Simulation summary

crystal	system	functional	remark	sum of the net atomic Bader charges over the adsorbate [e]
SiH3/Si(100)-(2×1)-H (one H bonded to each dimer atom)	coverage 0.85 per nm², intact	r2SCAN+rVV10	a bond of the surface opens; some Bader basins are ill defined	0.01